Calculated properties

Calculations on erbium-doped Hf0.5Zr0.5O2 in the polar Pca2_1 phase, Er on 6.25% of cation sites with compensating V_O on 1.56% of O sites ((111) film at +2% biaxial strain, one quasi-random Hf15Zr15Er2O63 cell, uniform polarization reversal with the polar and spacer layers swapping roles) with HSE06 on r2SCAN+rVV10 geometries (remark: 4f levels left out) yield a calculated energy band gap (at the transition state) of 5.19 eV.

With DFT-r2SCAN, we obtain for an O atom (bonded to 2 In and 1 Ga; 2.30 Å from the defect) at interstitial H (charge +1; as a hydroxyl; nearest metals In at 2.4 Å, In at 2.4 Å, In at 3.0 Å, Ga at 3.1 Å and Ga at 3.1 Å) in amorphous In-Ga mixed oxide with a molar In-to-Ga ratio of 2:1 (remark: such values missed their lab check; a learned potential made the glass) a C_Q (e²qQ/h) of ¹⁷O of 5.86 MHz and an EFG tensor asymmetry of 0.38.

With binary-encounter-Bethe (BEB) theory on G0W0 levels//ωB97X-D3(BJ), we obtain for gaseous AgS (name: silver monosulfide) (remark: not checked against measurements) a total EI cross section (70 eV) of 10.2 Å², a total EI cross section (100 eV) of 9.75 Å², a total EI cross section (200 eV) of 7.76 Å², a total EI cross section (500 eV) of 4.64 Å² and a total EI cross section (1000 eV) of 2.84 Å².

Calculations on the band of the bend of SiH bonded to Ge and two Si (2 modes per cell) at the reacting site after the step Ge2H6(g) → Ge2H5* + H* (at the two atoms of one dimer (bare Si and bare Ge)) on clean Si(001)-2×1 (2.4 nm² cell) with DFT-PBEsol (remark: not checked against measurements; the product may have lower forms) yield an out-of-plane IR intensity per cell of 0.1 km/mol.

With optB88-vdW//rev-vdW-DF2, we obtain for CH2CHC* + O* → CHCHC* + OH* on Pt(111) (remark: not checked against measurements) a reaction energy relative to isolated adsorbed species, without coadsorbate interactions of 0.46 eV.

Calculations on the band of the symmetric Mo-C stretch of CH3 bonded to three Mo (one mode per cell) at the reacting site after the step InMe3 → InMe2* + Me* on clean (110) surface of molybdenum (1.1 nm² cell) with r2SCAN+rVV10 (remark: such values missed their lab check in r2SCAN+rVV10; the product may have lower forms) yield a vibrational frequency in the harmonic approximation of 410 cm⁻¹ and a harmonic wavenumber after deuteration (H → D) of 391 cm⁻¹.

Calculations on a boron-on-aluminum substitution neighboring a native nitrogen interstitial in 2H-AlN (charge +1, spin 1, about Cs symmetry, nucleus: N with 4 Al at 1.84 to 1.87 Å, 2.64 Å from the atom with the most spin) with r2SCAN on HSE06 geometries (remark: the ground state is unsure; in a test radical the isotropic part was over 25% off the all-electron value) yield a ¹⁴N isotropic hyperfine coupling constant of 3.69 MHz and a ¹⁴N anisotropic hyperfine constant b (A∥ = a + 2b) of 1.32 MHz.

With rev-vdW-DF2, we obtain for CH3C(CH2)NC(CH3)NCH(CH2)CH2 adsorbed on Al-terminated NiAl(100) a minimum adsorbate–surface C–Al distance of 2.04 angstrom, a minimum adsorbate–surface N–Al distance of 1.90 angstrom, a longest carbon-carbon bond length in the adsorbate of 1.55 angstrom and a maximum C-N bond length within the adsorbate of 1.52 angstrom.

Calculations on the aqueous cleavage of the Si-Si bond of SiF3-SiF3 (a cluster model of silicon) by F⁻ (3 further explicit waters, etchant at 1 mol/L, associative path) with ωB97M-V/SMD//B3LYP-D4 (remark: this method missed its lab check) yield a ΔE_elec(separated reactants → TS4, H transfer) of -120.3 kJ/mol, an electronic energy of the fourth intermediate relative to the separated reactants (with the bond broken and a new group on the center) of -128.6 kJ/mol, an electronic energy of the fifth transition state relative to the separated reactants (Si-O forms and 2 H transfers) of -119.2 kJ/mol and a relative electronic energy of the product complex (separated reactants set to zero) of -245.2 kJ/mol.

Calculations on a zirconium-on-silicon substitution neighboring the lithium interstitial in α-quartz SiO2 (net spin 0 μB at charge +1 and 1 μB at charge 0) with DFT-r2SCAN yield a mass-weighted structural difference ΔQ = (Σ mi ΔR_i²)^½ between charge states +1 and 0 of 3.22 amu^½ Å and a maximum atomic displacement between charge states +1 and 0 of 0.29 angstrom.

Calculations on interstitial F in Bi3SbTe6 (R-3m) (an ordered alloy) with r2SCAN+rVV10 yield a F–Bi nearest-neighbour bond length for charge +1 of 2.24 angstrom.

Calculations on a Si dangling bond (backed by two Si and one O) with added OH near the interface of Al2O3 on Si(001) (0.6 Å into the Si from interface 1, the upper (001) face of Si against Al2O3) with DFT-HSE06 (remark: one site in one model; the site was built around H, so may be tight; a lower structure may be missing; not checked against measurements) yield a free-radical OH binding energy (positive for binding), total charge 0 unchanged of 4.92 eV, an OH removal energy to a free OH radical with EF at the silicon valence-band maximum of 4.34 eV, a binding energy relative to an isolated OH radical (positive if bound), EF at the middle of the Si gap of 4.90 eV and an OH-radical binding energy, positive if bound, Fermi level at the conduction-band bottom of Si of 4.74 eV.